DFT results

hcp Ni (space group P63/mmc), (10-10) surface, 12.9 Å film | WC | net magnetic moment μ 0.65 Bohr magnetons per atom